DFT results

Compound & Case & Functional & Remark & r(Si_attacked–F_molecule) [angstrom] \\
\hline
SiN:H (Si-rich, amorphous, H content 13 at.%, model Si$_{52}$N$_{56}$H$_{16}$) & reaction Si-H + HF → Si-F + H2 of one molecule with one Si-H bond, at one 1.48 Å bond picked as typical, with the attacked Si bonded to 1 H, 2 N and 1 Si, and the leaving H to 1 Si, in the product & r2SCAN+rVV10 & the glass is a bond-switching model & 1.62 \\
methyl-terminated OSG (SiCOH) with Me/Si = 1.0 (Si$_{22}$C$_{22}$O$_{33}$H$_{66}$ cell) & reaction Si-CH3 + HF → Si-F + CH4 of one molecule with one Si-CH3 bond, at one 1.84 Å bond picked as typical, with the attacked Si bonded to 3 O and 1 C, and the leaving C to 3 H and 1 Si at angles of 110°, 111° and 113° to the bond, in the product & r2SCAN+rVV10 & the glass is a bond-switching model & 1.59 \\
fluorinated silica glass (SiOF) at 7 at.% F (simulated as Si$_{36}$F$_{8}$O$_{68}$) & reaction Si-F + HF → Si-F + HF of one molecule with one Si-F bond, at one 1.58 Å bond picked for a low transition state, with the attacked Si bonded to F at 1.58, O at 1.60, O at 1.61 and O at 1.61 Å, and the leaving F to Si at 1.58 Å, the 1st of 2 such, in the product & r2SCAN+rVV10 & the glass is a bond-switching model & 1.58 \\
hydrogenated amorphous silicon carbon nitride (SiCN:H) with 21 at.% H (model composition Si$_{46}$N$_{32}$C$_{26}$H$_{28}$) & reaction Si-H + HF → Si-F + H2 of one molecule with one Si-H bond, at one 1.49 Å bond picked as typical, with the attacked Si bonded to H at 1.49, N at 1.87, C at 1.88 and C at 1.98 Å, and the leaving H to 1 Si, in the product & r2SCAN+rVV10 & the glass is a bond-switching model & 1.62 \\